Simulation summary

Within RPBE//rev-vdW-DF2, the reaction NH3* + Cl* → NH2* + HCl* on Mo(110) precovered with 5.3 Cl per nm² (1.12 nm² cell) (remark: not checked against measurements; the layer rearranges into a higher form than its reference, and a lower one may exist; an adsorbed state may be short-lived) is found to have a reaction energy at infinite separation of the adsorbed species of 1.25 eV.

the elementary step Rh(CH2CHCH2)2* + * → Rh(CH2CHCH2)* + CH2CHCH2* on Rh(111) was studied in optB88-vdW//rev-vdW-DF2 (remark: this method puts whole depositions too far uphill), where its reaction energy at infinite separation of the adsorbed species equals -0.18 eV.

Within r2SCAN+rVV10, the reaction Hf(NMe2)4 → C8H23HfN4* + H* (by C-H scission; Hf(NMe2)4 = tetrakis(dimethylamido)hafnium) at a full inhibitor layer of 1,2,4-triazole (bound by triazole → C2H3N3*; 3.8 per nm²), less one molecule per cell, on clean Ru(0001) surface (1.57 nm² cell) (remark: not checked against measurements) is found to have a reaction energy before product desorption, relative to the separated reactants of -1.78 eV.

Within ωB97M-V//r2SCAN+rVV10, the reaction O-H* + Ru(acac)2(CO)2 → O-Ru(acac)(CO)2* + Hacac (Ru(acac)2(CO)2 = bis(acetylacetonato)dicarbonylruthenium) on methylated a-SiO2 slab modeling SiOCH, bearing 2.8 Si-CH3 groups and 1.4 OH groups per nm² (1.45 nm² cell) (remark: not checked against measurements; one patch of a glass that a learned potential made; the slab may have a lower form) is found to have a reaction energy before product desorption, relative to the separated reactants of -0.79 eV, a reaction energy from the separated reactants to the separated products of 1.16 eV, a reaction energy from the separated reactants to the separated products, with the surface annealed of 0.82 eV and a gaseous product desorption energy of 1.94 eV.

Within optB88-vdW//rev-vdW-DF2, the reaction SiHF2* → SiHF* + F* on Ir(211) (remark: not checked against measurements) is found to have a reaction energy at infinite separation of the adsorbed species of 0.42 eV.

Within RPBE//r2SCAN+rVV10, the etch step H(g) → H (on its neighbour Si), with the surface's Ge-Si parted (the first reaction of H• near the Ge-Si back bond of (*Si)2(*SiH)GeH) on H-terminated Si0.5Ge0.5(100)-(2×1) surface with one H per dimer atom (at a site where one Si atom starts bonded to Si at 2.35, Ge at 2.38, Ge at 2.40, Ge at 2.41 Å, 1.22 nm² cell) (remark: not checked against measurements; its electronic state is in doubt; one random arrangement of the alloy) is found to have a ΔE_rxn (separated reactants → product) of -1.11 eV.

the elementary step CH2NH2* + * → CH2* + NH2* on Ni(111) was studied in RPBE//rev-vdW-DF2 (remark: not checked against measurements), where its reaction energy at infinite separation of the adsorbed species equals 0.05 eV.